Computed values

YAgAu₂ [P4/mmm] / TM / volume 19.8 Å³ per atom